C on O's site with added H near the interface of amorphous Al2O3 on bixbyite In2O3(001), 6.2 Å into the bixbyite In2O3 from interface 1; r2SCAN meta-GGA (remark: one site in one model; one charge is only metastable; includes a wider rearrangement of the stack; the same calculation in HSE06 missed its lab check); transition level above valence band of bixbyite In2O3 (+3/+2): 1.86 eV; transition level above valence band of bixbyite In2O3 (+3/-1): 1.68 eV